According to HSE06, an O dangling bond (backed by one Si) near the interface of SiO2 on Si(111) (within non-crystalline SiO₂, 4.2 Å from interface no. 1) (remark: one site in one model; one charge is only metastable; the defect moves or rebonds away from this site; this method missed its lab check) has a thermodynamic charge-state transition energy (+1/-1) from the top of the silicon valence band of 1.29 eV.
According to rev-vdW-DF2//r2SCAN+rVV10, atomic Cl adsorbed on α-cristobalite SiO2(101) with 4.9 OCH3 per nm² (adsorbate density 0.61 nm^-2) (remark: not checked against measurements; at best metastable, as a reacted form is lower in r2SCAN+rVV10) has an adsorption energy, negative when adsorption is favourable of -0.73 eV and an E(adsorbate/surface) − E(surface) − ½E(Cl₂) of 0.69 eV.
At the HSE06-D3(BJ)//r2SCAN+rVV10 with a CCSD(T) cluster correction level, the reaction H(g) + H* → H2(g) (abstraction by a radical) at a surface Si atom on H-covered Si(001)-2×1, strained by −3.0% in its plane (2.22 nm² cell) (remark: r2SCAN+rVV10 missed its lab check on barriers; no saddle was found) shows an overall kinetic barrier for reaction and desorption (largest cumulative climb between any state and a later one) of 0.05 eV.
At the scalar-relativistic ωB97M-V level, an isolated pair of neutral Al and As atoms (lowest electronic state found, head-on collision, by centre-of-mass energy) (remark: not checked against measurements) shows a r_min at 1000 eV of 0.4743 angstrom and a r_min at 3000 eV of 0.3141 angstrom.
According to optB86b-vdW on r2SCAN geometries, Ti solute in Zr (P6₃/mmc) (remark: the same calculation in r2SCAN missed its lab check on differences between solutes) has an activation energy for vacancy-mediated diffusion at equilibrium, referenced to the most stable site of 2.98 eV.
According to PBE0-D3(BJ)//ωB97X-D3(BJ), the gas-phase dissociation Mo(NtBu)(OH)2 → Mo(NtBu)(OH) + OH (remark: not checked against measurements; a ground state's spin is unsure) has a bond dissociation energy at 0 K of 3.98 eV.
At the r2SCAN-D4/SMD//B3LYP-D4 level, attack by H₂O₂, with retention of its O–O bond, that ruptures the Si–O bond of a Si(OH)₂F-OSi(OH)₃ cluster representing SiO₂ in aqueous medium (associative pathway, 3 additional explicit waters, etchant concentration 1 mol/L) (remark: this method missed its lab check; the change with temperature is unreliable) shows a base-10 logarithm of the per-bond Eyring rate in s⁻¹ at 80 °C and an etchant concentration of 1 mol L⁻¹ of 0.8.
According to r²SCAN, Br hopping between interstitial positions in o-HfO₂ (Pca2₁) (path: the lowest for long-range travel along one line, charge +1) (remark: a rival form or path lies close; not checked against measurements) has an activation volume for migration (positive when the barrier increases with pressure) of -1.7 Å3, a slope of migration energy vs. tensile biaxial strain in the (001) plane of 117 meV/% and a slope of the hopping barrier versus tensile strain for uniaxial loading along [100] of 61 meV/%.
According to r2SCAN on HSE06 geometries, the Tiᵢ defect in hexagonal GaN (charge +2, spin 1, about C3v symmetry, nucleus: Ti with 6 N at 2.12 to 2.34 Å and 6 Ga at 2.34 to 2.65 Å, part of the defect and with the most spin) has a Voronoi spin population of the atom of 1.395 electrons.
According to r²SCAN, C at a vacancy trap on the Cu sublattice of CuAl₂ (I4/mcm) (C adjacent to 5 Al) (remark: rough, from a coarse k-mesh) has a V_rel of 0.8 Å3.
According to rev-vdW-DF2, Si₂H₆(ads) → 2 SiH₃(ads) on CoSi₂(111) with Si termination (remark: this method missed its lab check; an adsorbed state has a lower form, perhaps behind a barrier) has a forward activation barrier from the adsorbed reactant of 0.75 eV.
According to RPBE//rev-vdW-DF2, the reaction Mo(C₆H₆)₂(g) + 4 SiH₃Cl(g) → MoSi₂(s) + 2 C₆H₆(g) + 2 SiCl₂(g) + 6 H₂(g) (remark: this method missed its lab check, putting depositions too far uphill) has an electronic energy change of the reaction, ΔE of -0.69 eV, a thermodynamic driving force as ΔG of reaction at 200 °C, each gas at 1 bar of -3.85 eV, a thermodynamic driving force as ΔG of reaction at 300 °C, each gas at 1 bar of -4.45 eV and a thermodynamic driving force as ΔG of reaction at 400 °C, each gas at 1 bar of -5.06 eV.
At the PBEsol level, an ordered alloy with scandium at a site fraction x = 1/4 on the aluminum sublattice of AlN (P6₃mc) (wurtzite, charge-neutral Al₃ScN₄ cell, space group P3m1, Sc occupying entire (0001) planes, (101̄0)[1̄21̄0] shear with all other stress components relaxed) (remark: not checked against measurements; earlier instabilities weren't tested) shows an ideal shear strength (first maximum of the true stress) of 11.9 GPa, an engineering shear strain at peak shear stress of 19.3 % and a Δτ_ideal/τ_ideal(pure host) of -28.9 %.
According to optB88-vdW//rev-vdW-DF2, the reaction COOH* → CO* + OH* on N-terminated ε-TaN(10-11) (remark: not checked against measurements) has a reaction energy with each species adsorbed separately of -1.01 eV.
At the r2SCAN+rVV10 level, the reaction [Cl]* + Ru(EtCp)2 → EtCp* + [Cl]Ru(EtCp) (Ru(EtCp)2 = bis(ethylcyclopentadienyl)ruthenium) at a full inhibitor layer of dichlorodimethylsilane (bound by SiMe2Cl2 → SiC2H6Cl* + Cl*; 1.7 per nm²) on bare TiN(100) (1.78 nm² cell) (remark: not checked against measurements) shows an energy of the separated products relative to the separated reactants of 3.15 eV.
At the LAK + Boltzmann transport with a constant mean free path level, ZrPd2 (I4/mmm) (r2SCAN structure) (remark: the same calculation in r2SCAN missed its lab check; the lattice has imaginary phonons at 295 K in one or more functionals; the mean Hall coefficient's sign depends on the scattering that is assumed; so anisotropic that a polycrystal's value can lie far from the mean) shows an ordinary RH at 295 K (H ∥ a, low-field limit, negative if electron-like) of -1.96 ×10⁻¹⁰ m³/C, a normal Hall coefficient at 295 K in a weak magnetic field parallel to c (negative for n-type conduction) of 3.19 ×10⁻¹⁰ m³/C and a direction-averaged ordinary low-field Hall coefficient RH at 295 K (negative for electrons) of -0.242 ×10⁻¹⁰ m³/C.